Calculated properties

## Ba2AuO2Br in R-3m, rhombohedral
DFT-PBEsol results
m_e*: 0.65 m0

## Cs3Rb2CuSbAs in R3m
DFT-PBEsol results
m_e*: 0.20 m0

## delafossite AgInO2
DFT-PBEsol results
remark: doubtful: the gap is so narrow that the bands may be inverted
m_e*: 0.30 m0

## Mg5HgS4Se2 in P3m1, trigonal, -3% isotropic strain within the (11-20) plane
DFT-r2SCAN results
m_e*: 0.26 m0

## Mg2Zn4SSe5 in Cm, monoclinic
DFT-r2SCAN results
m_e*: 0.17 m0

## Ca2Sc2O5 in C2/m, monoclinic
DFT (LDA) results
m_e*: 0.85 m0

## Rb2SI4 in I4/mmm, tetragonal
HSEsol results
m_e*: 0.47 m0

## Cu3TaS3Te in R3m, rhombohedral, uniaxial strain ε = +2% along [1-100]
SCAN+rVV10 results
m_e*: 1.11 m0

## C22H18O2 in P-1, triclinic, 3 GPa
DFT (LDA) results
remark: doubtful
m_e*: 4.36 m0

## Sr3TiGeO7 in I4mm, tetragonal, cell parameters taken from Sr3TiSnO7
DFT-PBEsol results
m_e*: 0.64 m0

## Ba4Si2N4Br2ICl in P1, on the lattice of Ba4C2N4Br2ICl
DFT-PBEsol results
m_e*: 0.44 m0

## ZrO2 in Pca21, +4.5% shear strain between [010] and [100]
mBJ results
remark: doubtful
m_e*: 1.50 m0

## ordered Sn0.5Si2.5N4 in Pm, monoclinic, sheared by +4.5% between the [010] and [001] axes
DFT-r2SCAN results
m_e*: 0.52 m0

## In4Al3P6Sb in R3m, rhombohedral
DFT-HSE06 results
m_e*: 0.13 m0

## ordered Ba0.5Sr0.5GeSe2 in P2/m, monoclinic, cell parameters taken from BaSrSn2Se4
optB88-vdW results
m_e*: 0.24 m0

## ScHSSe in Cmc2_1, orthorhombic, under biaxial strain of +3% in the (010) plane, other dimensions fixed
HSE06+D3(BJ) results
m_e*: 1.05 m0

## C12H24N2S2 in P-1
PBEsol+D3(BJ) results
m_e*: 3.49 m0

## Pb2Zn2SeTe3 in P-4m2
HSEsol results
m_e*: 0.84 m0

## rocksaline MgWN2
DFT (LDA) results
remark: doubtful
m_e*: 0.64 m0

## SnS2O6 in P-3m1, trigonal
rev-vdW-DF2 results
m_e*: 1.56 m0

## CaMnF6 in Fm-3m, cubic
vdW-DF-C09 results
remark: doubtful
m_e*: 4.71 m0

## Si4AsN3O2 in Cc, monoclinic, P1 chemical order, 31% hetero-pairs
DFT-r2SCAN results
m_e*: 2.00 m0

## Ge2In2S5 in P-3m1, trigonal
OFR2 results
m_e*: 0.31 m0

## HfO2 in Pca2_1, orthorhombic
DFT-HSE06 results
m_e*: 1.80 m0

## AuAlTiSe4 in I-4
TASK results
remark: doubtful
m_e*: 0.50 m0

## TiNBr in R-3m
rev-vdW-DF2 results
m_e*: 1.36 m0

## Zn2SiO4 phase II, uniaxial strain ε = -3% along [001]
DFT (LDA) results
m_e*: 0.34 m0

## KInF3 in R3, rhombohedral
WC results
remark: doubtful
m_e*: 0.71 m0

## C6H14N8NiO2 in P2_1/c, monoclinic
mTASK results
m_e*: 2.04 m0

## Ca2LaRuO6 in C2/m, monoclinic
DFT-r2SCAN results
m_e*: 1.06 m0

## HfTiSnS6 in R-3, rhombohedral, R-3 chemical order, 100% hetero-pairs
TM results
m_e*: 0.82 m0

## PbCd3SSe3 in P3m1, trigonal
DFT-r2SCAN results
m_e*: 0.26 m0